Computed values

Compound, Space group, Case, Functional, Remark, E_surf [J/m2], experiment
In, P4132, "(001) surface, 8.1 Å film", DFT (r2SCAN), -, 0.34, In (I4/mmm): mean surface energy 0.6 J/m²
(1 0 1)-oriented Ag2PdSc3 surface, "P4/mmm, tetragonal", 9.5 Å film, DFT (r2SCAN), -, 1.45, -
LaPd2Ga, P63/mmc, "(10-10) surface, 11.4 Å film", hybrid DFT (HSE06), doubtful: it includes the strain energy of another functional's geometry, 1.36, -
Ti4TaAl5, P4/mmm, "(110) surface, 5.9 Å film", HISS, doubtful: it includes the strain energy of another functional's geometry, 2.08, -
(1 1 0)-oriented Co2GeNi2Si3 surface, "Fmm2, orthorhombic", 6.6 Å film, DFT (r2SCAN), doubtful: it includes the strain energy of another functional's geometry, 1.23, -
(1 1 0)-oriented CaCuGaLa surface, "F-43m, cubic", 12.8 Å film, r2SCAN+SOC, -, 0.84, -
(1 1 0)-oriented Cu2S3Zr surface, "C2/m, monoclinic", 10.9 Å film, DFT (LDA), doubtful: it includes the strain energy of another functional's geometry, 0.73, -
RuNi2Cu, P-6m2, "(11-20) surface, 3.8 Å film", PBEsol+SOC, -, 2.65, -
(11-20)-oriented BaBi2Li2Sr surface, "P-3m1, trigonal", 4.9 Å film, DFT (LDA), doubtful: it includes the strain energy of another functional's geometry, 0.66, -
(0 0 1)-oriented CoP2Ru surface, "P2_1/m, monoclinic", 17.3 Å film, r2SCAN+rVV10, -, 2.02, -
(0 1 0)-oriented Cl4HgK2 surface, "C2/m, monoclinic", 6.2 Å film, hybrid DFT (HSE06), -, 0.16, -
(1 0 0)-oriented Cu2Si2Sr surface, "I4/mmm, tetragonal", 4.1 Å film, DFT-PBEsol, -, 1.18, -